Simulation summary

At the hybrid DFT (HSE06) level, an Al atom (bonded to 3 O at 1.79 to 2.00 Å and 1 N at 1.89 Å; 2.2 Å from the defect's centre; 1.1 Å into the amorphous Al2O3 from the interface at the N face (000-1) of Al0.25Ga0.75N) at an O vacancy (charge +2; 1.7 Å into the amorphous Al2O3 from the interface at the N face (000-1) of Al0.25Ga0.75N) in a stack of Al2O3 on (0001)-oriented Al0.25Ga0.75N (remark: one small model of the interface; the glass has partly ordered; includes a wider rearrangement of the stack) shows an intrinsic-atomic-orbital (IAO) charge of Al (ground state) of 1.29 e.